Simulation summary

Task: estimate the r2SCAN+rVV10 result for K₂CdSiSe₄ in Pca2₁.
Answer: D_calc 3.86 g cm⁻³, decomposition energy (negative if stable) 28 meV per atom and E_coh 3.36 eV/atom

Q: What does r2SCAN, from the Fermi surface give for LiGe in Cmcm?
A: The mean plasma frequency is 6.34 eV.